Simulation summary

gaseous Ru(dmpd)⁻, triplet, anion of: (2,4-dimethylpentadienyl)ruthenium | B2GP-PLYP-D3(BJ)//ωB97X-D3(BJ) (remark: the singlet is spin-contaminated, so the true gap is probably about twice this) | S–T gap E_singlet − E_triplet (without ZPVE) 0.59 eV
reaction of Nb(O)(OH)2(ONb(O)(OH)2) with HF in water to yield Nb(O)F(OH)2 and Nb(O)(OH)3, purely implicit solvation in pure water, undissociated molecules at 1 M | r2SCAN-D4/SMD//B3LYP-D4 (remark: checked against only a few measurements; the continuum hydrates HF too weakly) | Gibbs free energy of reaction at 25 °C -32.3 kJ/mol
Hf0.5Zr0.5O2 (polar orthorhombic Pca2₁) doped with Be on 3.12% of the cation sublattice and charge-balanced by vacancies on 1.56% of O sites, (111) thin film under 0% epitaxial strain, equal biaxial, one Zr16Hf15BeO63 SQS supercell, single-domain, Cartesian 1 along the longest lattice vector of the polar cell, 3 along +P with fluorite as the zero of polarization | r2SCAN+rVV10 (remark: not checked against measurements) | elastic tensor component C11 365 GPa | elastic tensor component C22 385 GPa | elastic tensor component C33 374 GPa | elastic tensor component C23 123 GPa | elastic tensor component C13 108 GPa | elastic tensor component C12 140 GPa
Hf0.5Zr0.5O2 + 6.25 at.% Gd (cation basis), orthorhombic Pbca, antipolar, with 1.56% of O sites empty to balance the dopant charge, film constrained in plane to the (001) net of the polar phase, biaxially strained by -2%, own lowest-energy orientation, alloy modeled by one Hf15Zr15Gd2O63 SQS | r²SCAN (remark: not checked against measurements) | energy referenced to the polar Pca21 film -37.6 meV per formula unit
adsorbate-free α-Al2O3(0001), etch step *Al + *OH + HF(g) → *Al-F + H2O(g) (HF turning OH into H2O; once the site has reacted with 1 HF), surface area of 1.37 nm² per cell | r2SCAN+rVV10 (remark: not checked against measurements; a barrierless path may exist; a higher saddle may lie on the way; a lower path may exist; a surface atom is also pulled from its site; the saddle covers only a later part of the step) | Ea from the adsorbed state 1.89 eV | energy of the transition state relative to the isolated reactants 1.16 eV
wurtzite-type GaN with zinc substituted on 16.7% and titanium on 16.7% of the cation sites, (0001) epitaxial film, +2% biaxial strain, alloy modeled by one Ga32Zn8Ti8N48 SQS | r²SCAN (remark: the same calculation in HSE06 missed its lab check) | computed energy gap (counting any defect levels) 1.7 eV
N at the Σ3 (112)[1-10] symmetric tilt grain boundary in bcc Mo, one solute atom per 0.73 nm² | r²SCAN (remark: not checked against measurements) | free surface segregation energy E_seg (bulk Mo interstitial reference, most stable site on either fracture surface, exothermic negative) -2.08 eV
splitting of chemisorbed TaCl4 into adsorbed TaCl3 and a chlorine adatom on Al-terminated Al3Ta(110) | r2SCAN+rVV10//rev-vdW-DF2 (remark: the same calculation in rev-vdW-DF2 missed its lab check; the program warned about an electronic state) | activation energy from the adsorbed reactant 0.66 eV
InCl2(H2O)-SbH2 + Br2 reaction in water (In–Sb bond oxidation, cluster model of InSb), 3 extra explicit H2O, [etchant] = 1 M, multistep oxidation, not the lowest path found | r2SCAN-D4/SMD//B3LYP-D4 (remark: this method missed its lab check; rough, as a constrained structure stands in for a saddle; the vibrations don't confirm a saddle; the metal has fewer neighbors than in many solids, so may react far more easily than its film; the metal may hold too few waters; ωB97M-V's barriers on metals are below measured ones) | free energy of activation ΔG_act (25 °C, max. rise from reactants or any prior minimum) 27.1 kJ/mol
TiSi2 in Fddd, La migration by the vacancy mechanism, on Si's site, paired with a vacancy of Si, axes a < b < c, rich limits set by the pure elements or spontaneous vacancies, ignoring other compounds | PBEsol on r2SCAN geometries (remark: the same calculation in r2SCAN missed its lab check; may not be converged with the cell's size; diffusion in real samples may be far faster) | diffusion activation energy at the equilibrium vacancy concentration under Ti-rich conditions 2.16 eV | diffusion activation energy at the equilibrium vacancy concentration under Si-rich conditions 3.17 eV
aqueous-phase Ti–O bond breaking by the HF2⁻ anion in titanium silicate modeled by the Ti(OH)3-OSi(OH)3 cluster, 1 M etchant, 3 more waters treated explicitly, bond from the metal to the incoming group forms first | r2SCAN-D4/SMD//B3LYP-D4 (remark: this method missed its lab check; the metal has fewer neighbors than in many solids, so may react far more easily than its film; the metal may hold too few waters; ωB97M-V's barriers on metals are below measured ones; forms with a further bridge, which can be much lower, were left out) | free energy of activation ΔG_act (25 °C, max. rise from reactants or any prior minimum) 42.3 kJ/mol | log10 of the Eyring rate constant per bond (s⁻¹) at 25 °C and 1 M etchant 5.4
Ru in P63/mmc, free-standing 1.71 nm thick (0001) film, 8 atomic layers, with 7.9 O atoms/nm² adsorbed in an ordered layer on the top face, 300 K, current along [11-20], by projection on atomic spheres | r²SCAN | fraction of the ballistic conductance carried by the adsorbed O atoms 0.9 % | layer-resolved ballistic conductance fraction (layer 1 from the top) 13.5 % | layer-resolved ballistic conductance fraction (layer 2 from the top) 12.4 % | layer-resolved ballistic conductance fraction (layer 3 from the top) 10.2 % | layer-resolved ballistic conductance fraction (layer 4 from the top) 11.9 % | layer-resolved ballistic conductance fraction (layer 5 from the top) 11.7 %
NiSi2 in Fm-3m, free-standing (111) slab, 1.24 nm thick,, conduction along [10-1] at 300 K, slab of 12 atomic layers cleaved to leave Si 0.78 Å above the underlying Ni plane on each face, ordered array of 8 F adatoms per nm² on the upper face | PBEsol on rescaled r2SCAN geometries (remark: not checked against measurements) | ballistic conductance per unit width at E − EF = -0.2 eV 8.01 G₀/nm | ballistic conductance per unit width at E − EF = -0.1 eV 7.69 G₀/nm | ballistic conductance per unit width at E − EF = +0.1 eV 8.03 G₀/nm | ballistic conductance per unit width at E − EF = +0.2 eV 8.55 G₀/nm
Ru in place of one Ir atom 3.5 Å below the Si-terminated IrSi(011) surface, axes b < a < c | rev-vdW-DF2 (remark: this method missed its lab check on pure metals) | E_f(Ru_Ir) with respect to solid Ru and Ir 0.35 eV
α-cristobalite SiO2(101) with 4.9 single silanols per nm², band of the symmetric C-H stretch of CH3 bonded to Si (2 modes per cell) at the reacting site after the step O-H* + SiMe2(NMe2)2 → O-SiMe2(NMe2)* + HNMe2, 1.6 nm² cell | r2SCAN+rVV10 (remark: the product may have lower forms) | bond length averaged over the stretching bonds 1.094 Å | axial component of the bond's Cartesian interatomic force constant 30.1 eV/Å²
gas-phase reaction Hf(NEtMe)(OMe)3 → HfH(OMe)3 + MeN=CHMe | ωB97M-V//PBE0-D3(BJ) (remark: not checked against measurements; the saddle lies below the separated products) | ΔH‡ (298 K), one step 162.0 kJ/mol | ΔG^‡ for one step at 298 K, 1 bar 169 kJ/mol | ΔG^‡ for one step at 500 K, 1 bar 172 kJ/mol | ΔG^‡ for one step at 700 K, 1 bar 174 kJ/mol